Calculated properties

Formula, Case, Functional, Remark, "Core-level F 1s binding energy (from the vacuum level of the adsorbate-free surface, calibrated to one measured line) [eV]"
F-terminated monoclinic HfO2(001) (7.6 bridging F/nm²), "F atom (in F5Mo; bonded to Mo; F-Mo 1.85 Å) of reacted MoF6 (split into F5Mo (on Hf and O) and F (on Hf)), coverage 0.95 per nm²", HSE06 ΔSCF on r2SCAN+rVV10 geometries, "its lab check passed, but had no case like this; one of several forms of this termination; the surface is metastable, as it has a lower form; other products may be lower; less sure, as electrons probably drifted into a level that the hole pulls down", 691.05